MACE-MPA-0 (machine-learned potential) gives Ga5Al5C6P2 (P3m1) a volume per atom of 13.7 Å³ per atom.
LAK predicts that ordered SnTe1.5S0.5 (Cm) (under biaxial strain of +3% in the (010) plane) has a density of states N(E) averaged over approximately E_F ± 0.4 eV of 0.264 states/eV per atom.